DFT results

r2SCAN+rVV10 predicts that K₂PbMoWO₈ (R3m, #160) (remark: doubtful: it includes the strain energy of another functional's geometry) has an energy of mixing from K2PbMo2O8 and K2PbW2O8 in the R-3m structure of 0.113 meV/atom.